Simulation summary

## Ag5AuCu10 (space group Immm)
PET-MAD-S 1.6 (machine-learned potential) results
Hill shear modulus: 41.92 GPa
Young's modulus (Voigt–Reuss–Hill average): 112.6 GPa
highest phonon frequency at q = 0 for the cell used in the calculation: 207.4 cm^-1
energy of mixing ΔE_mix (reference states: Au3Cu5 and Ag3Cu5, both in space group Cmmm): 1.253 meV/atom
polycrystalline Poisson's ratio ν (Hill average): 0.343
longitudinal wave speed cL in a polycrystal: 4.114 km/s

## Zr4NbN4 (space group I4/m)
PET-MAD-S 1.6 (machine-learned potential) results
Hill shear modulus: 119.9 GPa
Young's modulus (Voigt–Reuss–Hill average): 301.6 GPa
elastic modulus C11: 386.9 GPa
elastic modulus C12: 148.8 GPa
elastic modulus C13: 85.18 GPa
elastic modulus C33: 457.3 GPa